ωB97M-V//ωB97X-D3(BJ) gives the gas-phase dissociative electron attachment e⁻ + SnCl3(hfac) → SnCl2(hfac) + Cl⁻ (hfac: hexafluoroacetylacetonato) (remark: not checked against measurements) a thermochemical threshold energy at 0 K of -0.17 eV.
ωB97M-V//ωB97X-D3(BJ) predicts that the gas-phase dissociative ionization e⁻ + Co(iPr-amd)2 → Co(iPr-amd)⁺ + iPr-amd + 2 e⁻ (iPr-amd: N,N'-diisopropylacetamidinato) (remark: not checked against measurements) has a thermochemical threshold energy at 0 K of 10.11 eV.
CCSD(T)//ωB97X-D3(BJ) predicts that the gas-phase ion-pair formation e⁻ + YCl2(OiPr) → YCl2⁻ + OiPr⁺ (rearranged) + e⁻ (remark: not checked against measurements) has a thermochemical threshold energy at 0 K of 9.28 eV.
CCSD(T)//ωB97X-D3(BJ) gives the gas-phase dissociative ionization e⁻ + B(CH2tBu)Cl2 → B(CH2tBu)Cl + Cl⁺ + 2 e⁻ (remark: not checked against measurements) a thermochemical threshold energy at 0 K of 18.01 eV.
CCSD(T)//ωB97X-D3(BJ) gives the gas-phase ion-pair formation e⁻ + InMe2(NMe3) → InMe2⁻ + NMe3⁺ + e⁻ (remark: not checked against measurements) a thermochemical threshold energy at 0 K of 7.26 eV.
PBE0-D3(BJ)//ωB97X-D3(BJ) predicts that the gas-phase ion-pair formation e⁻ + W(CO)4(thf) → W(CO)3(thf)⁻ + CO⁺ + e⁻ (thf: tetrahydrofuran) (remark: not checked against measurements) has a thermochemical threshold energy at 0 K of 15.09 eV.
PBE0-D3(BJ)//ωB97X-D3(BJ) gives the gas-phase dissociative electron attachment e⁻ + PMe2(SiMe3) → PMe(SiMe3) + CH3⁻ (remark: not checked against measurements) a thermochemical threshold energy at 0 K of 3.04 eV.
B2GP-PLYP-D3(BJ)//ωB97X-D3(BJ) predicts that the gas-phase dissociative ionization e⁻ + CoCp(CO)(OH2) → CoCp(OH2) + CO⁺ + 2 e⁻ (remark: not checked against measurements; a ground state's spin is unsure; spin-contaminated) has a thermochemical threshold energy at 0 K of 14.94 eV.
CCSD(T)//ωB97X-D3(BJ) predicts that the gas-phase dissociative ionization e⁻ + SiMe3(NEtMe) → SiMe3 + NEtMe⁺ (rearranged) + 2 e⁻ (remark: not checked against measurements) has a thermochemical threshold energy at 0 K of 9.32 eV.
r2SCAN-D4//ωB97X-D3(BJ) gives the gas-phase dissociative electron attachment e⁻ + TaCl3(OiPr)2 → TaCl2(OiPr)2⁻ + Cl (remark: not checked against measurements) a thermochemical threshold energy at 0 K of 3.16 eV.
r2SCAN-D4//ωB97X-D3(BJ) gives the gas-phase ion-pair formation e⁻ + Ga(NH2)(NHtBu)2 → Ga(NHtBu)2⁺ + NH2⁻ + e⁻ (remark: not checked against measurements) a thermochemical threshold energy at 0 K of 8.85 eV.
PBE0-D3(BJ)//ωB97X-D3(BJ) predicts that the gas-phase dissociative electron attachment e⁻ + YH(NEtMe)2 → YH(NEtMe) + NEtMe⁻ (remark: not checked against measurements) has a thermochemical threshold energy at 0 K of 3.04 eV.
PBE0-D3(BJ)//ωB97X-D3(BJ) gives the gas-phase dissociative ionization e⁻ + Mg(SiMe3)Cl → Mg(SiMe3) + Cl⁺ + 2 e⁻ (remark: not checked against measurements) a thermochemical threshold energy at 0 K of 17.72 eV.
ωB97M-V//ωB97X-D3(BJ) predicts that the gas-phase dissociative ionization e⁻ + InMe(SMe) → InMe + SMe⁺ (rearranged) + 2 e⁻ (remark: not checked against measurements) has a thermochemical threshold energy at 0 K of 9.40 eV.
ωB97M-V//ωB97X-D3(BJ) predicts that the gas-phase dissociative ionization e⁻ + Ru(vtms)(CO)4 → Ru(CO)4⁺ + SiMe3(vinyl) + 2 e⁻ (vtms: vinyltrimethylsilane) (remark: not checked against measurements; far from the other functionals) has a thermochemical threshold energy at 0 K of 8.45 eV.
PBE0-D3(BJ)//ωB97X-D3(BJ) predicts that the gas-phase dissociative electron attachment e⁻ + MnCp(CO)(CNMe) → Mn(CO)(CNMe) + Cp⁻ (CNMe: methyl isocyanide) (remark: not checked against measurements; a ground state's spin is unsure) has a thermochemical threshold energy at 0 K of 1.60 eV.
ωB97M-V//ωB97X-D3(BJ) predicts that the gas-phase dissociative electron attachment e⁻ + SeCl(OSiMe3) → SeCl⁻ + OSiMe3 (remark: not checked against measurements) has a thermochemical threshold energy at 0 K of 0.42 eV.
B2GP-PLYP-D3(BJ)//ωB97X-D3(BJ) gives the gas-phase dissociative ionization e⁻ + Mg(EtCp)F → Mg(EtCp) + F⁺ + 2 e⁻ (remark: not checked against measurements) a thermochemical threshold energy at 0 K of 23.43 eV.
B2GP-PLYP-D3(BJ)//ωB97X-D3(BJ) predicts that the gas-phase dissociative electron attachment e⁻ + CoEt(CO)4 → Co(CO)4⁻ + C2H5 (remark: not checked against measurements; the double hybrid and the other functionals disagree) has a thermochemical threshold energy at 0 K of -3.44 eV.
r2SCAN-D4//ωB97X-D3(BJ) predicts that the gas-phase ion-pair formation e⁻ + TiH(vinyl)3 → TiH(vinyl)2⁺ + C2H3⁻ + e⁻ (remark: not checked against measurements) has a thermochemical threshold energy at 0 K of 9.01 eV.
PBE0-D3(BJ)//ωB97X-D3(BJ) gives the gas-phase ion-pair formation e⁻ + Pt(CO)3(PMe3) → Pt(CO)2(PMe3)⁻ + CO⁺ + e⁻ (remark: not checked against measurements) a thermochemical threshold energy at 0 K of 14.25 eV.
PBE0-D3(BJ)//ωB97X-D3(BJ) predicts that the gas-phase ion-pair formation e⁻ + Y(NCO)3 → Y(NCO)2⁺ + NCO⁻ + e⁻ (remark: not checked against measurements) has a thermochemical threshold energy at 0 K of 8.15 eV.
B2GP-PLYP-D3(BJ)//ωB97X-D3(BJ) gives the gas-phase dissociative electron attachment e⁻ + Co(vtms)(CO)2(NO) → Co(vtms)(CO)2⁻ + NO (vtms: vinyltrimethylsilane) (remark: not checked against measurements; the double hybrid and the other functionals disagree) a thermochemical threshold energy at 0 K of -3.05 eV.
r2SCAN-D4//ωB97X-D3(BJ) predicts that the gas-phase dissociative electron attachment e⁻ + MgCp2(NH3) → MgCp2⁻ + NH3 (remark: not checked against measurements) has a thermochemical threshold energy at 0 K of 0.62 eV.
r2SCAN-D4//ωB97X-D3(BJ) gives the gas-phase ion-pair formation e⁻ + GeF(hmds) → Ge(hmds)⁺ + F⁻ + e⁻ (hmds: bis(trimethylsilyl)amido) (remark: not checked against measurements) a thermochemical threshold energy at 0 K of 7.97 eV.
PBE0-D3(BJ)//ωB97X-D3(BJ) gives e + SbH2(NiPr2) → NiPr2 + SbH2+ + 2e (dissociative ionization, gas phase) (remark: not checked against measurements) a thermochemical threshold energy at 0 K of 10.61 eV.
B2GP-PLYP-D3(BJ)//ωB97X-D3(BJ) gives the gas-phase dissociative ionization e⁻ + Ga(NMe2)3 → Ga(NMe2)2 + NMe2⁺ (rearranged) + 2 e⁻ (remark: not checked against measurements) a thermochemical threshold energy at 0 K of 8.94 eV.
PBE0-D3(BJ)//ωB97X-D3(BJ) gives the gas-phase dissociative ionization e⁻ + Te(NMe2)(OH) → Te(OH) + NMe2⁺ (rearranged) + 2 e⁻ (remark: not checked against measurements) a thermochemical threshold energy at 0 K of 7.79 eV.
CCSD(T)//ωB97X-D3(BJ) predicts that the gas-phase DEA reaction MnCl(CO)3 + e⁻ → Mn(CO)3 + Cl⁻ (remark: not checked against measurements; some of this molecule's thresholds have a large triples correction; spin-contaminated) has a thermochemical threshold energy at 0 K of 1.04 eV.
ωB97M-V//ωB97X-D3(BJ) predicts that the gas-phase dissociative ionization e⁻ + MgCp(OtBu) → MgCp + OtBu⁺ (rearranged) + 2 e⁻ (remark: not checked against measurements) has a thermochemical threshold energy at 0 K of 10.04 eV.
CCSD(T)//ωB97X-D3(BJ) gives the gas-phase ion-pair formation e⁻ + SiI(OMe)3 → SiI(OMe)2⁻ + OCH3⁺ (rearranged) + e⁻ (remark: not checked against measurements) a thermochemical threshold energy at 0 K of 9.94 eV.
B2GP-PLYP-D3(BJ)//ωB97X-D3(BJ) predicts that the gas-phase dissociative ionization e⁻ + Cu(acac)(py) → Cu(acac)⁺ + pyridine + 2 e⁻ (acac: acetylacetonato, py: pyridine) (remark: not checked against measurements; the double hybrid and the other functionals disagree) has a thermochemical threshold energy at 0 K of 9.85 eV.